Calculated properties

orthorhombic O8PaRuV2 in No. 65 by r²SCAN+U -> formation enthalpy -2.57 eV/atom
monoclinic Cd3ClI2P in No. 6 by r²SCAN+rVV10 -> formation enthalpy -0.62 eV/atom
monoclinic ordered Rb1.5Li0.5CuCl4 in No. 12 by r²SCAN+rVV10 -> formation enthalpy -1.60 eV/atom
orthorhombic Br5Cl7Sn6 in No. 38 by r²SCAN+rVV10 -> formation enthalpy -0.98 eV/atom
BaTa(PO4)2 in C2/m by DFT-r2SCAN -> formation enthalpy -2.81 eV/atom
rhombohedral Ca3La3S8Y in No. 166 by r²SCAN+rVV10 -> formation enthalpy -2.42 eV/atom
orthorhombic AgLa2RbTe4 in No. 63 by r²SCAN+rVV10 -> formation enthalpy -1.48 eV/atom
triclinic B2O5Zn2 in No. 2 by DFT-r2SCAN -> formation enthalpy -2.16 eV/atom